Calculations on δ′-NTi₂ [I4₁/amd, #141] (r2SCAN structure) with LAK + Boltzmann transport with a constant mean free path (remark: the same calculation in r2SCAN missed its lab check; the mean Hall coefficient's sign depends on the scattering that is assumed) yield an ordinary weak-field Hall coefficient at 295 K (negative if electron-like) (field along a) of 1.05 ×10⁻¹⁰ m³/C, an ordinary weak-field Hall coefficient at 295 K (negative if electron-like) (field along c) of -0.383 ×10⁻¹⁰ m³/C and an ordinary weak-field Hall coefficient at 295 K (negative if electron-like) (averaged over directions) of 0.571 ×10⁻¹⁰ m³/C.

Calculations on anatase TiO2 with 4 interstitial H and 1 Ti vacancy in 16 formula units (lowest arrangement found, stress-free, space group P-4, the ideal anatase cell's axes a ≤ b) with r2SCAN+rVV10 (remark: not checked against measurements) yield a lattice constant a of 3.773 Å, a lattice constant b of 3.773 Å, a lattice constant c of 9.562 Å and a volume per formula unit of 34.03 Å³.

With LAK on r2SCAN geometries, we obtain for a hydroxyl's H at interstitial H (charge +1) in a-In-Zn-O (cation ratio In:Zn = 5:1) (remark: such values missed their lab check, which had only other elements; a learned potential made the glass) a size of the quadrupole coupling C_Q of ²H (mean over 8 sites) of 0.224 MHz, a size of the quadrupole coupling C_Q of ²H (lowest of 8 sites) of 0.172 MHz, a size of the quadrupole coupling C_Q of ²H (highest of 8 sites) of 0.309 MHz and a scatter (1σ) of the size of the quadrupole coupling C_Q of ²H (over 8 sites) of 0.046 MHz.

Calculations on the reaction [C5H15N2Si]* + Ru(tmm)(CO)3 → [C5H15N2Si]Ru(tmm)(CO)2* + CO (Ru(tmm)(CO)3 = tricarbonyl(trimethylenemethane)ruthenium) at a full inhibitor layer of tris(dimethylamino)(methyl)silane (bound by SiMe(NMe2)3 + H* → SiC5H15N2* + C2H7N; 0.7 per nm²) on amorphous SiO₂ with a methylated surface, used as a model of SiOCH, having 2.8 Si-CH₃ and 1.4 OH per square nanometer (1.45 nm² cell) with optB88-vdW//r2SCAN+rVV10 (remark: not checked against measurements; one patch of a glass that a learned potential made; the slab may have a lower form) yield a reaction energy (from the separated reactants to the adsorbed products) of 0.36 eV and a reaction energy (from the separated reactants to the separated products) of 0.68 eV.

With RPBE//rev-vdW-DF2, we obtain for the reaction of adsorbed AlH₃I with adsorbed Cu to form adsorbed AlH₂I and adsorbed CuH on the Al-terminated (001) surface of θ-phase CuAl₂ (remark: the surface itself rearranges) an activation barrier from the separately adsorbed reactants of 0.19 eV.

With r2SCAN+rVV10, we obtain for the reaction H* + H* → H2(g) (recombinative desorption) at neighbouring atoms of two dimers in one row (Si-H and Si-H) on Si(001)-(2×1):H at an in-plane strain of +1.5% (2.44 nm² cell) (remark: not checked against measurements) a reaction energy (to the separated products) of 2.29 eV, a reaction energy (to the adsorbed products, before desorption) of 2.24 eV and a desorption energy of the gaseous product of 0.05 eV.

Calculations on an O atom (bonded to 2 Al at 1.73 to 1.76 Å with an angle of 115°; 3.3 Å from the defect's centre; 4.7 Å into the amorphous Al2O3 from the interface) at an O vacancy (charge 0; 5.2 Å into the amorphous Al2O3 from the interface) in a stack of a-ZrO₂-coated a-Al₂O₃ with r2SCAN ΔSCF on HSE06 geometries (remark: atoms' shifts narrowly missed their lab check; one small model of the interface; includes this model's interface dipole) yield a core-level O 1s binding-energy shift (relative to the mean line inside the amorphous ZrO2 without the defect) of 0.33 eV.

With scalar-relativistic MP2, we obtain for an isolated pair of neutral Ni and Ru atoms (lowest electronic state found, head-on collision, by centre-of-mass energy) (remark: not checked against measurements; far from CCSD(T), as second order isn't enough) a distance of closest approach (at 1 eV) of 1.602 Å, a distance of closest approach (at 3 eV) of 1.530 Å and a distance of closest approach (at 10 eV) of 1.404 Å.

Calculations on the band of the symmetric N-H stretch of hydrogen-bonded NH2 bonded to N (one mode per cell) at the reacting site after the step N-MoF5* + N2H4 → N-MoF4(NHNH2)* + HF (earlier: MoF6 binds at N-H and loses F as HF; one surface proton had also moved) on β-Si₃N₄(0001) surface terminated with 6.0 NH₂ and 6.0 NH per nm² (1.5 nm² cell) with rev-vdW-DF2 (remark: the product may have lower forms) yield a mean length of the stretching bonds of 1.027 Å.

Calculations on the decomposition NH₃* → NH₂* + H* over Ni-terminated δ-Ni₂Si(100), indexed with b < a < c with optB88-vdW//rev-vdW-DF2 (remark: not checked against measurements) yield a reaction energy (each species adsorbed separately) of 0.20 eV.

Calculations on a P-for-Al substitution (P_Al) in corundum (Al₂O₃) (net spin 0 μB at charge -2 and 1 μB at charge -3) with r2SCAN (remark: one charge is never the lowest (negative U); such energies were too low in their lab check) yield a vertical photoionization energy (electron release from charge -3) of 2.79 eV and a vertical emission energy if radiative (hole capture at charge -3) of 4.36 eV.

With PBEsol ΔSCF on r2SCAN+rVV10 geometries, we obtain for a surface Ti atom (bonded to 5 N, and to N of the adsorbate; level with the adsorbate-free surface's top heavy atom; one of 3 alike) beside reacted Sn(NMe2)4 (split into C6H18N3Sn (on Ti) and C2H6N (on Ti)) on clean TiN(100) (coverage 0.86 per nm²) (remark: its lab check passed, but had no case like this; its calibration, in a metal, may not carry over; other products may be lower) a core-level Ti 2p3/2 binding energy (from the Fermi level, calibrated to one measured line) of 455.02 eV.

Calculations on a two-atom system of uncharged Sr and Ba in free space (lowest electronic state found, relative to the separate atoms) with scalar-relativistic r2SCAN (remark: not checked against measurements) yield an interaction energy (1.4 Å apart) of 67.67 eV, an interaction energy (1.5 Å apart) of 48.38 eV, an interaction energy (1.6 Å apart) of 34.92 eV, an interaction energy (1.8 Å apart) of 18.44 eV, an interaction energy (2 Å apart) of 9.618 eV and an interaction energy (2.2 Å apart) of 4.977 eV.

Calculations on the gas-phase dissociation C2HF3 → CF2=CH + F (parent molecule: trifluoroethylene) with B2GP-PLYP-D3(BJ)//ωB97X-D3(BJ) (remark: not checked against measurements) yield a bond dissociation energy at 0 K of 5.07 eV.

With PBEsol on HSE06 geometries, we obtain for a Hf vacancy (V_Hf) in monoclinic HfO₂ (charge -1, spin 1/2, about C1 symmetry, nucleus: Hf with 7 O at 2.04 to 2.36 Å, 3.3 Å from the atom with the most spin) (remark: the state is in doubt) a net spin on the atom (in its Voronoi cell) of -0.001 electrons.

With harmonic transition-state theory on optB88-vdW//rev-vdW-DF2, we obtain for the reaction Rh(acac)(cod)* → Rh(cyclo[CH2CH2CHCHCH2CHCHCH])(acac)* + H* on Rh(211) (acac: acetylacetonate, cod: 1,5-cyclooctadiene) (remark: the same calculation in rev-vdW-DF2 missed its lab check on barriers) a log10 of the forward rate constant in s⁻¹ (200 °C) of 6.5, a log10 of the forward rate constant in s⁻¹ (300 °C) of 7.7, a log10 of the forward rate constant in s⁻¹ (400 °C) of 8.5, a log10 of the backward rate constant in s⁻¹ (300 °C, per site at unit coverages) of -5.8 and a log10 of the reaction probability per collision from the gas (300 °C) of 0.0.

Calculations on a Zn atom (bonded to 4 O; 2.44 Å from the defect) at interstitial H (charge -1; as H on metal; nearest metals Ga at 1.6 Å, Zn at 2.4 Å, Zn at 2.4 Å, Zn at 2.8 Å and In at 3.0 Å) in low-density a-InGaZnO₄ (ρ = 5.24 g/cm³) with HSE06 on r2SCAN geometries (remark: such values missed their lab check; a learned potential made the glass; usually not the lowest form at this charge) yield a quadrupole coupling C_Q of ⁶⁷Zn of -15.9 MHz.

With ωB97M-V/SMD//B3LYP-D4 with no outer waters, we obtain for [FeCl₂(OH)(H₂O)₂]⁰(aq) (distorted trigonal bipyramidal, sextet) an intrinsic atomic orbital charge on Fe of 1.74 e, a mean intrinsic atomic orbital charge per Cl ligand of -0.67 e, an intrinsic atomic orbital charge on the hydroxide ligand of -0.60 e, a mean intrinsic atomic orbital charge per water ligand of 0.10 e, an intrinsic atomic orbital charge on the most positive H of 0.445 e and a spin population on Fe of 4.19.

With r2SCAN+rVV10, we obtain for the 180° DW on (101̄0) in wurtzite-type GaN (the zigzag inversion boundary IDB*, at +2% biaxial strain across the polar axis) (remark: this method missed its lab check) an expansion across the wall of 5 pm.

Calculations on Pca2_1 HfO₂:(La,Sc) with 6.25% La and 6.25% Sc on the cation sublattice and 3.12% charge-compensating V_O on the O sublattice (stress-free, one quasi-random Hf28La2Sc2O62 cell, uniform polarization reversal through the tetragonal structure) with PBEsol (remark: not checked against measurements; the tetragonal structure is no minimum here, so the path may pass by others) yield a switching barrier of 65.0 meV per formula unit, an energy of the reversed state relative to the start, with the dopants left in place of 37.3 meV per formula unit and a spontaneous polarization (half the charge switched along c) of 45.0 μC/cm².

With LDA, we obtain for monoclinic (P21/c) Hf0.5Zr0.5O2 with Y on 6.25% of the cation sites and compensating vacancies on 1.56% of the O sites (clamped to the polar phase's (111) plane at +3% biaxial strain, in its own lowest orientation, one quasi-random Hf15Zr15Y2O63 cell) (remark: not checked against measurements) an energy relative to the polar Pca21 film of -38.1 meV per formula unit.

With r2SCAN on PBEsol geometries, we obtain for a random distribution of molybdenum vacancies in MoSi₂ [I4/mmm, #139] (3.2 per 100 lattice sites, or 10% of the Mo sites) a density of states at the Fermi level of 0.076 states/(eV atom).

With B3LYP-D4/C-PCM, we obtain for the first intermediate in the aqueous cleavage of the Si-O bond of SiF3-OB(OH)3⁻ (a cluster model of borosilicate glass) by water (helped by H3PO4) (3 further explicit waters, etchant at 1 mol/L, associative path; at this point: adduct) a Si-O distance (bond to the leaving group) of 1.616 Å.

Calculations on a Ga atom (bonded to 5 O at 1.83 to 2.06 Å) in a-InGaZnO (In:Ga:Zn = 4:2:3) (defect-free, quenched sample 3) with r2SCAN (remark: such values missed their lab check; a learned potential made the glass) yield a quadrupole coupling C_Q of ⁷¹Ga of -18.4 MHz and a field-gradient asymmetry η of 0.55.

Calculations on COOH adsorbed on Si-terminated Mo3Si(110) with optB88-vdW//rev-vdW-DF2 (remark: the same calculation in rev-vdW-DF2 missed its lab check) yield a formation energy (against H2O(g), CH4(g) and H2(g)) of 1.30 eV.

With rev-vdW-DF2 on r2SCAN+rVV10 geometries, we obtain for one Zn atom on substrate-free graphene with a hexagonal six-atom vacancy whose 6 undercoordinated edge atoms are exchanged for O (remark: the same calculation in r2SCAN+rVV10 missed its lab check) a binding energy (at its deepest site, against the free atom, positive if bound) of 0.14 eV, an energy relative to the free atom (at the transition state for passing through) of 0.40 eV, an energy relative to an adatom on the pristine sheet (at its deepest site) of -0.01 eV and an energy relative to an adatom on the pristine sheet (at the transition state for passing through) of 0.53 eV.

With ωB97X-D3(BJ), we obtain for gaseous TaCl5(NCMe) (name: (acetonitrile)pentachlorotantalum) a largest Cl-Ta-N angle of 180 degrees.

With scalar-relativistic MP2, we obtain for a two-atom system of uncharged Li and Fe in free space (lowest electronic state found, spin-unrestricted) (remark: unlike r2SCAN's) a net number of unpaired spins (1.1 Å apart) of 1 and a net number of unpaired spins (1.2 Å apart) of 1.

With rev-vdW-DF2, we obtain for CN on Al/Ni-terminated NiAl(110) a net Bader charge on the adsorbate of -1.39 e, a work function change on adsorption (one adsorbate per 0.94 nm²) of 0.00 eV and a highest harmonic wavenumber of the adsorbate of 1654 cm-1.

Calculations on Mo diffusion by exchange with a vacancy in AlRu [Pm3̄m, #221] (on Al's site, paired with a vacancy of Al) with RPBE on r2SCAN geometries (remark: the same calculation in r2SCAN missed its lab check; the vacancy wasn't relaxed in its final electronic state) yield an activation energy of diffusion at a fixed vacancy concentration of 3.70 eV.

Calculations on one Ne atom in hydrogenated silicon nitride glass (SiN:H, H atomic fraction 20%) represented by Si₄₄N₆₂H₂₆ (at one cell's bottleneck, in a ring of 8 Si and 8 N atoms, centred 1.87 Å from the nearest atom of the undisturbed glass, closest contact Ne to H 2.12 Å) with r2SCAN+rVV10 (remark: the glass is a bond-switching model; the barrier is only a lower bound for its path; the top is approximate, as no saddle converged) yield a length of the hop over the barrier of 2.4 Å, a largest net move of an atom of the glass in the hop over the barrier of 0.3 Å, a barrier of that single hop from its shallower side (at coarser settings) of 0.02 eV and a barrier of that single hop from its deeper side (at coarser settings) of 0.69 eV.

With ωB97M-V//ωB97X-D3(BJ), we obtain for the gas-phase unimolecular decomposition of the AlH₂(NiPr₂) cation to AlH(NiPr₂) + H⁺ (remark: not checked against measurements) a dissociation energy at 0 K of 9.60 eV.